{"compound": "ordered InCl0.5Br0.5", "space_group": "P4/mmm", "method": "PBE", "frequency of the lowest Γ-point optical mode (negative values denote imaginary frequencies) [1/cm]": -36.65}
{"compound": "Sc2GaAlO6", "space_group": "P-6m2", "method": "PBEsol", "frequency of the lowest Γ-point optical mode (negative values denote imaginary frequencies) [1/cm]": 125.0, "average high-frequency dielectric constant": 4.303, "directionally averaged long-wavelength refractive index": 2.074, "double refraction (n_e − n_o)": -0.062}
{"compound": "L12 PdCu3", "system": "under biaxial strain of +2% in the (001) plane", "method": "MEAM (force field)", "frequency of the lowest Γ-point optical mode (negative values denote imaginary frequencies) [1/cm]": 111.0}
{"compound": "ordered Mg0.5Zn0.5Se", "space_group": "R-3m", "system": "ε_[0001] = +1%, uniaxial", "method": "PBEsol", "frequency of the lowest Γ-point optical mode (negative values denote imaginary frequencies) [1/cm]": 61.69}
{"compound": "GaInAsSb", "space_group": "R3m", "method": "PET-OMat-S (machine-learned potential)", "frequency of the lowest Γ-point optical mode (negative values denote imaginary frequencies) [1/cm]": 40.19}
{"compound": "ordered Al0.2Sc0.8N", "space_group": "R-3m", "method": "PET-OMAD-S (machine-learned potential)", "frequency of the lowest Γ-point optical mode (negative values denote imaginary frequencies) [1/cm]": 126.3}
{"compound": "Ca2ZnMoO6", "space_group": "I4/m", "method": "PBEsol", "frequency of the lowest Γ-point optical mode (negative values denote imaginary frequencies) [1/cm]": -138.5, "average high-frequency dielectric constant": 5.577, "directionally averaged long-wavelength refractive index": 2.362, "double refraction (n_e − n_o)": -0.013}
{"compound": "AlH3 (aluminum hydride)", "space_group": "R-3c", "system": "under biaxial strain of -1.6% in the (0001) plane", "method": "MACE-MPA-0 (machine-learned potential)", "frequency of the lowest Γ-point optical mode (negative values denote imaginary frequencies) [1/cm]": 333.0}
{"compound": "BN (boron nitride)", "space_group": "Fmm2", "system": "ε_[001] = -1%, uniaxial", "method": "GFN1-xTB (tight binding)", "frequency of the lowest Γ-point optical mode (negative values denote imaginary frequencies) [1/cm]": 630.8}
{"compound": "ordered Sc0.5In0.5N", "space_group": "R-3m", "system": "under biaxial strain of -0.5% in the (0001) plane", "method": "PBE", "frequency of the lowest Γ-point optical mode (negative values denote imaginary frequencies) [1/cm]": 98.24, "average high-frequency dielectric constant": 9.924, "directionally averaged long-wavelength refractive index": 3.150}
{"compound": "413 MAX phase Ti4AlN3", "system": "under biaxial strain of -2% in the (0001) plane", "method": "PBEsol", "frequency of the lowest Γ-point optical mode (negative values denote imaginary frequencies) [1/cm]": 69.95}
{"compound": "Cd2PI", "space_group": "P3m1", "system": "-0.8% biaxial strain in the (0001) plane", "method": "LDA", "frequency of the lowest Γ-point optical mode (negative values denote imaginary frequencies) [1/cm]": 27.35}